DFT results

[GGA-PBE] W3MoN4 [P3m1], neutral W vacancy (site 3 of 3), 32-atom cell: mean radial shift ⟨Δr⟩ of the defect's first neighbours (negative if inward) = -0.002 Å, maximum host-atom displacement = 0.172 Å
[GGA-PBEsol] PtPdTe4 [C2/m, #12], (010) surface plane, film 6.1 angstroms in thickness (remark: doubtful): average DOS within approximately ±0.2 eV of the Fermi level = 0.393 states/eV per atom
[vdW-DF-C09] MgCdZnO3 [P3m1, #156], (11-20) surface plane, film 5.0 angstroms in thickness (remark: doubtful: it includes the strain energy of another functional's geometry): surface formation energy = 1.31 J m⁻²
[PBE+D3(BJ)] SbNbS4 [P-6m2, #187]: average DOS within approximately ±0.4 eV of the Fermi level = 0.542 states/eV per atom, Voigt–Reuss–Hill shear modulus = 18.65 GPa, aggregate Young's modulus Y (VRH) = 49.26 GPa, elastic constant C11 = 145.2 GPa, elastic constant C12 = 45.47 GPa, elastic constant C13 = 15.07 GPa
[MACE-MPA-0 (machine-learned potential)] A15 Cr3Si, neutral chromium vacancy (V_Cr), 32-atom supercell, Si-rich conditions: energy of formation = 1.62 eV
[GGA-PBEsol] SnPbSSe [P3m1, #156]: atomic volume = 26.7 Å^3/atom
[PET-OMat-S (machine-learned potential)] ordered ScAs0.75P0.25 [Pm-3m, #221]: B0 = 85 GPa
[r2SCAN+D3(BJ)] ordered InTe0.5Se0.5 [Pmn21, #31], neutral indium vacancy (V_In) (site 1 of 4), pure-element reservoirs, 32-atom supercell (remark: doubtful): energy of formation = 2.22 eV
[r2SCAN+D3(BJ)] NbMoS4 [Cm], Ta substituting for Nb, 16.7% Ta (remark: doubtful): average DOS within approximately ±0.4 eV of the Fermi level = 0.404 states/eV per atom
[PET-OMat-S (machine-learned potential)] hexagonal ZnSe, (11-20) surface plane, film 7.9 angstroms in thickness: surface formation energy = 0.26 J m⁻²; vs measured: ZnSe (F-43m): surface energy 0.6 J/m² ((110) face, fracture energy, fracture experiments)
[GGA-PBE] NiSbTe4 [P2/m, #10], neutral antimony-on-nickel antisite (Sb_Ni), pure-element reservoirs, 24-atom supercell: energy of formation = 0.81 eV
[GGA-PBEsol] ordered InP0.5As0.5 [Pm, #6], substitutional silicon impurity at the indium site (Si_In) (site 6 of 6), 1-in-12 replacement: lattice constant a = 7.283 Å, lattice parameter b = 4.223 Å, lattice constant c = 10.28 Å, average distance from the impurity site to the 4 nearest atoms = 2.369 Å, change in cell volume per atom = -1.644 %